First-principles data

interstitial H near the interface of SiO2 on GaN(1-100), 3.3 Å into the amorphous SiO2 from interface 1, bonded to 1 O at charge +1, bonded to 1 Si at charge -1
functional: HISS
remark: one site in one model; one charge is only metastable; its depth differs with its charge; the same calculation in HSE06 missed its lab check
trap energy ET − EV for the +1/0 transition, with respect to the GaN valence band: 5.11 eV

monoclinic zirconium oxide (P2₁/c), substitutional Nb on the Zr site paired with interstitial F, charge -1, spin 1/2, about C1 symmetry, nucleus: Zr with 7 O at 2.06 to 2.24 Å, 3.42 Å from the atom with the most spin
functional: HSE06
remark: hardly checked against measurements for such a metal; the isotropic part lacks core polarization
⁹¹Zr anisotropic hyperfine coupling constant b (A∥ = a + 2b): 0.46 MHz

bare W(110) substrate, ordered monolayer of the thiol C11H25NS (R-SH → RS* + ½ H2, R = 11-aminoundecyl), 4.04 molecules per nm², 2 per cell
functional: rev-vdW-DF2
remark: this kind of calculation missed its lab check; such tilts were far too large
average cant angle of the tails, measured from the surface normal: 44.5 deg

second intermediate in the aqueous cleavage of the Si-N bond of Si(NHSiH3)2(OH)-NHSiH3 (a cluster model of silicon nitride) by F⁻ with NH4⁺, 3 further explicit waters, etchant at 1 mol/L, its parts already together, associative path; at this point: adduct
functional: ωB97M-V/SMD//B3LYP-D4
Wiberg bond order between the central Si and the leaving N: 0.41
net atomic charge of the silicon centre from intrinsic atomic orbitals: 1.78 e
leaving N atom charge (IAO): -0.95 e
Si–F Wiberg index for the newly created bond: 0.45

a-InZnO (In:Zn = 1:1), In atom (bonded to 5 O at 2.10 to 2.22 Å) (the lower in coupling of 2 such), defect-free, quenched sample 7
functional: r2SCAN
remark: such values missed their lab check, which had only other elements; a learned potential made the glass; the sign means little, as η is near 1
¹¹⁵In quadrupolar coupling constant C_Q: 183 MHz
asymmetry parameter η of the electric field gradient tensor: 0.90

LiNbO3-type lithium metatantalate, substitutional Au on the Ta site
functional: r2SCAN with HSE06 band edges
remark: a further charge may be stable
q_min (lowest stable charge state): -4 e

Al-site-doped AlP (F-43m) with 7.6×10²⁰ Zn atoms per cm³ (3.12% of that sublattice), periodic array of neutral dopants, at the undoped r2SCAN lattice, no spin-orbit coupling
functional: HSE06 on r2SCAN geometries
remark: not checked against measurements
free-hole count per dopant: 1
calculated band gap Eg of the undoped host: 2.285 eV

(001)-oriented monoclinic HfO₂ after surface hydroxylation (7.6 × 10¹⁴ OH/cm² in bridging sites), F atom (bonded to C; F-C 1.34 Å; one of 3 alike) of intact adsorbed hexafluoroacetylacetone (enol), coverage 0.95 per nm²
functional: r2SCAN ΔSCF on r2SCAN+rVV10 geometries
remark: not checked against measurements; at best metastable, as a reacted form is lower
F 1s binding energy shift with respect to F bonded to C in Hhfac vapor, average of 3 like atoms: -1.42 eV
initial-state part of the F 1s shift (relative to F bonded to C in gaseous Hhfac, a mean over 3 such atoms): -0.52 eV
final-state (screening) part of the F 1s shift (relative to F bonded to C in gaseous Hhfac, a mean over 3 such atoms): -0.90 eV

decomposition of surface-bound RuO(CH₂CHCHCH₂) to surface-bound Ru(CH₂CHCHCH₂) and O on Ru(101̄5) already carrying 8.9 O adatoms per nm², 1.35 nm² cell
functional: r2SCAN+rVV10//rev-vdW-DF2
remark: the same calculation in rev-vdW-DF2 missed its lab check on clean surfaces' barriers; the layer rearranges into a higher form than its reference, and a lower one may exist; the search may have missed a lower arrangement of the layer; the clean surface was searched harder than the layer; it binds differently on the clean surface
TS energy shift, covered minus clean surface, gas-referenced: 3.55 eV

Hf in place of one N atom in the top plane of the TiN(100) surface, Hf relaxes off the site
functional: rev-vdW-DF2
remark: this method missed its lab check on pure metals; metastable, as the impurity lies lower away from the site
substitutional formation energy of Hf on the N site relative to bulk Hf and NH₃(g) − 3/2 H₂: 5.24 eV
impurity segregation energy, E(this site) − E(same site type 4.3 Å deep): -6.05 eV

individual Fe atom on the (0001) surface of Os
functional: r2SCAN+rVV10
remark: this method missed its lab check on metal adatoms
adatom adsorption energy, E_ads = E(slab+atom) − E(slab) − E(atom): -4.672 eV

IGZO (R3m), substitutional B on the O site, ordered model, (3 Ga + 1 Zn)-coordinated O site, charge +3, B relaxed off the site, like an interstitial beside a vacancy, no free-carrier scattering, 1e20 defects/cm³, averaged over directions
functional: r2SCAN + T-matrix and Boltzmann transport
remark: this method missed its lab check on dopants that give free carriers; the defect's scattering is probably a little low; the real, disordered material conducts heat much less well; its structure depends on the supercell's size
lattice thermal conductivity at 300 K with defect scattering from force-constant changes only: 13.8 W/(m K)